Ruddlesden-Popper Sr5Ti4O13 with 1 Pb for Sr in 2 formula units (stress-free, space group P1, the ideal Ruddlesden-Popper cell's axes a ≤ b) was studied in PBEsol on r2SCAN+rVV10 geometries (remark: not checked against measurements), where its average Born effective charge of Sr along the a axis equals 2.51 e, its site-averaged b-axis Born effective charge of strontium equals 2.52 e, its Born effective charge along c averaged over all Sr ions equals 2.61 e, its average Born effective charge of Pb along the a axis equals 3.33 e, its site-averaged b-axis Born effective charge of lead equals 3.27 e and its Born effective charge along c averaged over all Pb ions equals 4.14 e.